First-principles data

At the r2SCAN+U+rVV10 level, NiO2 (nickel dioxide) (space group R-3m, No. 166) shows a calculated monolayer band gap of 2.19 eV and a calculated lowest single-layer direct bandgap of 2.30 eV.
According to r2SCAN+rVV10, PbC10N2H8Br2 (space group C2/m, No. 12) has a calculated monolayer band gap of 1.48 eV, a calculated lowest single-layer direct bandgap of 1.58 eV and a calculated monolayer band gap with spin-orbit coupling of 1.46 eV.
According to HSE06, ordered Zr0.5Ti0.5S2 (space group P2/m, No. 10) has a calculated monolayer band gap of 1.25 eV.
At the r2SCAN+rVV10 level, C7H14ClN10O6Sm (space group P-1, No. 2) (remark: 4f levels left out) shows a calculated monolayer band gap of 4.34 eV and a calculated lowest single-layer direct bandgap of 4.35 eV.
According to r2SCAN+rVV10, HfTi2Se6 (space group P-31m, No. 162) has a calculated monolayer band gap of 0.10 eV, a calculated lowest single-layer direct bandgap of 0.49 eV and a calculated monolayer band gap with spin-orbit coupling of 0.00 eV.
At the HSE06 level, HgMn3Cl8 (space group R-3m) shows a calculated monolayer band gap of 3.44 eV.
At the HSE06 level, Mn2TiS6 (space group C2/m, No. 12) shows a calculated monolayer band gap of 1.01 eV.
At the r2SCAN+rVV10 level, SiAs2Te4 (space group R-3m) shows a calculated monolayer band gap of 0.23 eV, a calculated lowest single-layer direct bandgap of 0.34 eV and a calculated monolayer band gap with spin-orbit coupling of 0.21 eV.
According to HSE06, C5H4N2O4Zn (space group P21/c, No. 14) has a calculated monolayer band gap of 4.86 eV.
According to HSE06, C5H12BaCl2O11P2 (space group C2/m, No. 12) has a calculated monolayer band gap of 6.00 eV.
According to HSE06, ZrGeTe3Se (space group Cmc21, No. 36) has a calculated monolayer band gap of 1.54 eV.
According to HSE06, Co3MnO8 (space group R-3m) has a calculated monolayer band gap of 2.74 eV.
At the HSE06 level, Sr2P2Se6 (space group R-3, No. 148) shows a calculated monolayer band gap of 3.35 eV.
At the r2SCAN+rVV10 level, CrV2S6 (space group P2/c) shows a calculated monolayer band gap of 0.38 eV.
According to HSE06, Na2SrP2S6·8H2O (space group C2/c, No. 15) has a calculated monolayer band gap of 4.27 eV.
According to HSE06, SnSbF5 (space group Pbcm, No. 57) has a calculated monolayer band gap of 5.40 eV.
At the HSE06 level, CaEuI4 (space group P2/m) shows a calculated monolayer band gap of 3.29 eV.
According to HSE06, Li(NH3)I (space group Cmc21) has a calculated monolayer band gap of 4.80 eV.
According to HSE06, As2Se3 (arsenic selenide) (space group R-3m, No. 166) has a calculated monolayer band gap of 1.17 eV.
At the r2SCAN+U+rVV10 level, Mn2PdO6 (space group C2/m) shows a calculated monolayer band gap of 2.26 eV and a calculated lowest single-layer direct bandgap of 2.30 eV.
According to HSE06, PbMo2O5(SeO3)2 (space group P-1, No. 2) has a calculated monolayer band gap of 3.74 eV.
At the HSE06 level, MgMn5FeO12 (space group P1) shows a calculated monolayer band gap of 2.53 eV.
According to r2SCAN+rVV10, Ba2RhIrGe2 (space group P-4m2, No. 115) has a calculated monolayer band gap of 0.00 eV.
At the r2SCAN+rVV10 level, NiSbTe3 (space group C2/m, No. 12) shows a calculated monolayer band gap of 0.07 eV, a calculated lowest single-layer direct bandgap of 0.18 eV and a calculated monolayer band gap with spin-orbit coupling of 0.00 eV.